Calculated properties

Q: What does DFT (PBEsol) give for a neutral In vacancy (next to 1 Bi and 5 Te) in In4BiTe3 (indium bismuth telluride) (I4/mmm, tetragonal) (vs. pure elements, 32 atoms/cell)?
A: The formation enthalpy is 0.73 eV.

Q: What does DFT (PBEsol) give for NaScBi2O6 (sodium scandium bismuth oxide) (R3, rhombohedral)?
A: The GH is 46.56 GPa, the Hill Young's modulus EH is 121.4 GPa, the elastic stiffness c11 is 188.7 GPa and the elastic stiffness c12 is 93.27 GPa.

Task: estimate the PET-OMAD-S+D3(BJ) (machine-learned potential) result for In3GaN2As2 (Cm).
Answer: θD from the mean sound velocity 299.0 K

Q: What does HSE06 hybrid DFT give for a (001)-oriented surface of cesium borohydride (F-43m, cubic) (3.6 Å thin film)?
A: The IP is 7.13 eV.

Q: What does r2SCAN meta-GGA give for the (11-20) surface of CaPtAl2 (R3m) (8.6 Å film)?
A: The DOS near EF (about ±0.2 eV) is 0.433 states/eV per atom.

Q: What does DFT (PBEsol) give for Li2S3Si (Imm2, orthorhombic)?
A: The a is 3.575 angstrom, the b is 11.35 angstrom, the c lattice constant is 5.673 angstrom, the mass per unit volume is 1.994 g/cc, the mean nearest-neighbour (NN) spacing is 2.204 angstrom and the average distance between Si and its 4 nearest neighbours is 2.167 angstrom.
When Li2S3Si (equilibrium orthorhombic, Cmc21) is measured, the density is 1.97 g/cm³ (calculated from lattice parameters).

Q: What does HSE06 hybrid DFT give for Sb at the Se position in ordered BaSe0.25Te0.75 (Cmmm, orthorhombic) (on 1 of 4 sublattice sites)?
A: The total magnetization of the cell is 1 Bohr magnetons and the maximum spin magnetic moment on a single atom is 0.596 Bohr magnetons.

Q: What does DFT (PBEsol) give for the (110) surface of NdCrO4 (I41/amd) (5.1 Å film)?
A: The mean nearest-neighbour (NN) spacing is 1.788 angstrom, the distance between the top and bottom atomic planes of the slab is 4.457 angstrom and the closest atom–atom distance is 1.659 angstrom.

Q: What does HSEsol give for Fe substituting for Ga in Nb2GaC MAX phase (P63/mmc) (12.5% Fe)?
A: The DOS near EF (about ±0.4 eV) is 0.306 states/eV per atom, the spin polarization near the Fermi level is 3.08 % and the maximum spin magnetic moment on a single atom is 3.321 Bohr magnetons.

Q: What does mBEEF give for a (101)-oriented surface of Sr2Cu intermetallic (I4/mmm, tetragonal) (11.0 Å thin film)?
A: The DOS near EF (about ±0.2 eV) is 0.827 states/eV per atom.

Q: What does MS-PBEl give for ordered Mg2In2.5Ga0.5 (P-1, triclinic) (remark: doubtful: it includes the strain energy of another functional's geometry)?
A: The ΔHf is -0.12 eV per atom.

Task: estimate the r2SCAN meta-GGA result for a (110)-oriented surface of SrNiSi (strontium nickel silicide) (P213, cubic) (8.8 Å thin film).
Answer: mean nearest-neighbour (NN) spacing 2.438 angstrom, distance between the top and bottom atomic planes of the slab 8.368 angstrom and closest atom–atom distance 2.184 angstrom